crystal & space group & functional & average electron effective mass [m0] \\
\hline
CaPbMo$_{2}$O$_{8}$ & I$\bar{4}$ & GGA-PBEsol & 1.95 \\